Formula	System	Theory	Remark	Result
non-crystalline In–Ga–Zn oxide with [In]:[Ga]:[Zn] = 1:2:1	Ga atom (bonded to 4 O; 3.73 Å from the defect) at an O vacancy holding two H (charge 0; as two H on metals; the missing O was bonded to 1 In, 2 Ga and 1 Zn; nearest metals Zn at 1.9 Å, Ga at 2.0 Å, In at 2.2 Å, Ga at 3.0 Å and Ga at 3.2 Å)	r2SCAN	such values missed their lab check; a learned potential made the glass; includes a lasting rearrangement of the glass	⁷¹Ga NMR quadrupolar coupling parameter C_Q 39.0 MHz; asymmetry η<sub>Q</sub> of the quadrupole coupling tensor 0.28
amorphous indium-gallium oxide (3:1 In:Ga)	Ga atom (neighbours O at 1.80, 1.85, 1.88 and 1.89 Å; nearest metal In at 2.96 Å; 2.99 Å from the defect) at an O vacancy (charge +2; the missing O was bonded to 2 In and 1 Ga; nearest metals In at 2.4 Å, In at 2.5 Å, Ga at 3.0 Å, In at 3.2 Å and Ga at 3.4 Å)	r2SCAN	such values missed their lab check; a learned potential made the glass	⁷¹Ga NMR quadrupolar coupling parameter C_Q 29.0 MHz; asymmetry η<sub>Q</sub> of the quadrupole coupling tensor 0.48
Ga<sub>2</sub>O<sub>3</sub> (amorphous)	Ga atom (bonded to 4 O; 3.81 Å from the defect) at an O vacancy (charge +2; the missing O was bonded to 3 Ga; nearest metals Ga at 1.9 Å, Ga at 2.0 Å, Ga at 2.1 Å, Ga at 2.7 Å and Ga at 2.9 Å)	LAK on r2SCAN geometries	such values missed their lab check; a learned potential made the glass	⁷¹Ga NMR quadrupolar coupling parameter C_Q 18.0 MHz
amorphous InGaZnO4 of low density (4.75 g/cm³)	Ga atom (with a share of the trapped electrons; neighbours O at 1.87, 1.89 and 1.94 Å; nearest metal Ga at 2.42 Å; 3.14 Å from the defect) at interstitial H (charge -1; as a hydroxyl; nearest metals Ga at 2.4 Å, Zn at 2.6 Å, In at 2.6 Å, Ga at 3.0 Å and Ga at 3.1 Å)	HSE06 on r2SCAN geometries	such values missed their lab check; a learned potential made the glass; metals trap two of the electrons, and in HSE06 such forms are almost never as stable as charge +1; includes a lasting rearrangement of the glass; the sign means little, as η is near 1	⁷¹Ga NMR quadrupolar coupling parameter C_Q 19.8 MHz; asymmetry η<sub>Q</sub> of the quadrupole coupling tensor 0.94